With DFT (PBEsol), we obtain for CaMg2CdN2I2 [Cmm2] a mixing energy relative to Mg3CdN2I2 and Ca3CdN2I2 in the Cmm2 structure of -5.505 meV/atom.